Ca8Ti7GeO24 (I4/m)
functional: HSE06
enthalpy of formation: -3.1 eV atom⁻¹

BaBi2O6 (P-31m, No. 162)
functional: DD-r2SCANH with spin-orbit coupling
DD-r2SCANH minimum direct gap minus fundamental gap: 0.02 eV

Y2Ga3Al3(BO3)8 (P1), (10-1) surface
functional: r2SCAN
specific surface energy: 0.9 J m⁻²

Hf2PdSb3 (P-4m2, No. 115)
functional: PBEsol
shear elastic modulus: 39 GPa
elastic modulus (E): 106 GPa

L12 NbZn3 (Pm-3m), (100) surface
functional: PBEsol
specific surface energy: 2.1 J m⁻²

SmTmO3 (Pnma, No. 62)
functional: r2SCAN+rVV10
enthalpy of formation: -3.9 eV atom⁻¹

Sr20Au7InO32 (I-42m, No. 121)
functional: r2SCANh
calculated electronic band gap: 2.8 eV

Zr3N2 (R-3m)
functional: r2SCAN
crystal density: 6.88 g/cm³
energy relative to competing phases: 14 meV/atom
E_coh: 6.92 eV atom⁻¹
D(EF): 0.40 per eV per atom

brookite TiO2 (Pbca)
functional: an optimally tuned hybrid
calculated electronic band gap: 4.0 eV
expt.: band gap 3.0 eV (brookite)

DyHCl2 (P6_3/mmc, No. 194)
functional: rev-vdW-DF2
remark: 4f moments left out
magnetic moment: 0.0 μ_B/atom

Mn2GaSbO6 (R3, No. 146)
functional: r2SCANh
enthalpy of formation: -1.9 eV atom⁻¹

Nd3Mg4Ga4 (Immm)
functional: r2SCAN
shear elastic modulus: 46 GPa
elastic modulus (E): 109 GPa